Simulation summary

RPBE//r2SCAN+rVV10 predicts that the etch step *AlCl2 + *Cl → AlCl3(g) (the Al is an adatom, and takes Cl from the terrace) on NiAl(110) with 6.5 Cl per square nanometre adsorbed on its terrace (cell area 0.92 nm²) (remark: not checked against measurements) has a desorption energy of the gaseous product of 0.16 eV and a desorption energy of the gaseous product (from its lowest adsorbed form found) of 0.60 eV.
LAK on r2SCAN geometries gives an O atom (bonded to 2 In and 2 Zn; 2.83 Å from the defect) at interstitial H (charge +1; as a hydroxyl; nearest metals Zn at 2.3 Å, Ga at 2.4 Å, In at 2.5 Å, In at 2.8 Å and Zn at 3.0 Å) in amorphous InGaZnO4 (cooled at 3 K/ps) (remark: such values missed their lab check; a learned potential made the glass; includes a lasting rearrangement of the glass; the sign means little, as η is near 1) a quadrupole coupling C_Q of ¹⁷O of -2.35 MHz.
HSE06 on r2SCAN geometries gives an O atom (bonded to 2 Ga and 2 Zn; 3.12 Å from the defect) at an O vacancy holding one H (charge -1; as H on metal; the missing O was bonded to 2 Ga and 2 Zn; nearest metals Ga at 1.3 Å, Zn at 1.8 Å, Zn at 2.1 Å, Zn at 3.2 Å and Zn at 3.4 Å) in a-GaZnO (Ga:Zn = 1:1) (remark: such values missed their lab check; a learned potential made the glass; metals trap two of the electrons, and in HSE06 such forms are almost never as stable as charge +1) a quadrupole coupling C_Q of ¹⁷O of -1.97 MHz.
r2SCAN meta-GGA gives an O atom (bonded to 1 In and 2 Ga; 2.71 Å from the defect) at interstitial H (charge +1; as a hydroxyl; nearest metals Ga at 2.3 Å, Ga at 2.4 Å, Ga at 2.5 Å, Ga at 2.8 Å and Ga at 3.4 Å) in amorphous In-Ga oxide (In:Ga = 1:5) (remark: not checked against measurements; a learned potential made the glass; includes a lasting rearrangement of the glass; without the cell's charged background, about 0.2 eV higher per unit of positive charge; with the core hole its sign may differ) an initial-state O 1s binding-energy shift (relative to its element's mean in the defect-free film) of -0.04 eV and an initial-state O 1s binding-energy shift (relative to the same atom without the defect) of 0.06 eV.
r2SCAN-D4//ωB97X-D3(BJ) predicts that the product complex (PC) for the ligand exchange Co(CH2CHCH2)(CO)3(g) + SiH2Cl2(g) → CoH(CO)3(g) + SiHCl2CH2CHCH2(g) (2S+1 = 1) (remark: not checked against measurements) has an enthalpy at 298 K relative to the separated reactants of -36.7 kJ/mol.
optB88-vdW//r2SCAN+rVV10 predicts that the reaction C6H9* + H* → BuCCH at a full inhibitor layer of 1-hexyne (bound by BuCCH + OH* → C6H9* + H2O; 5.0 per nm²) on non-crystalline HfO2 with 6.7 surface OH groups per square nanometer (supercell area of 1.19 nm²) (remark: r2SCAN+rVV10 missed its lab check on layers' densities and losses; one patch of a glass that a learned potential made; the reference surface relaxed to a lower form) has an activation barrier of 0.61 eV, a reaction energy (to the adsorbed products) of -0.16 eV, a reaction energy (to the separated products) of 0.59 eV and a desorption energy of the gaseous product of 0.75 eV.
r2SCAN-D4//ωB97X-D3(BJ) predicts that BF2(NH3)(g) dissociating to BF2(g) and NH3(g) (remark: not checked against measurements) has a bond dissociation energy at 0 K of 0.82 eV.
ωB97X-D3(BJ) predicts that the transition state of the gas-phase reaction Si(CH3)3(N(CH3)2) + Si(OH)(OSiH3)3 → Si(CH3)3(OSi(OSiH3)3) + HN(CH3)2 (singlet path; second reactant: a molecular model of a lone silanol; surface modeled: silica) has a Si-N distance (breaking bond) of 1.90 Å, a Si-N Mayer bond order (breaking bond) of 0.75, a H-O distance (breaking bond) of 1.70 Å, a H-O Mayer bond order (breaking bond) of 0.11, a Si-O distance (forming bond) of 2.33 Å and a Si-O Mayer bond order (forming bond) of 0.28.
DD-r2SCAN gives a palladium dopant on a silicon site (Pd(Si)) in low quartz (silica) (total magnetic moment 1 μB for q = -1 and 0 μB for q = -2, metastable configuration at q = -2) (remark: a lower electronic state was found; other motions may carry the capture; a lower state was found; such barriers missed their lab check, and real ones can be far lower) a Marcus capture barrier (electron capture at charge -1) of 1.17 eV.
HSE06 hybrid DFT predicts that W-site Fe paired with a neighbouring S vacancy in free-standing ML 2H-WS2 (remark: such values missed their lab check) has a transition level above valence band (-1/-2) of 2.41 eV, a transition level below conduction band (-1/-2) of -0.05 eV and a transition level relative to the vacuum level (-1/-2) of -3.70 eV.
r2SCAN+rVV10//rev-vdW-DF2 predicts that the surface reaction CH3C(CH2)CH2(ads) + O(ads) → CH3C(CH)CH2(ads) + OH(ads) on Mo(110) (remark: the same calculation in rev-vdW-DF2 missed its lab check) has an activation barrier from the separately adsorbed reactants of 1.42 eV.
rev-vdW-DF2 gives the reaction O2* → 2 O* on Rh(211) precovered with 16.9 O per nm² (1.07 nm² cell) (remark: not checked against measurements; the surface itself rearranges; the layer rearranges into a higher form than its reference, and a lower one may exist; an adsorbed state may be short-lived; the layer has a lower arrangement that the search missed; may include a further rebuilding of the surface; the layer is metastable; the products may have a lower form, or attract) a reaction energy (each species adsorbed separately) of -0.33 eV.